Simulation summary

[RPA@r2SCAN] HfZrSiP (R3m): energy of formation = -0.89 eV per atom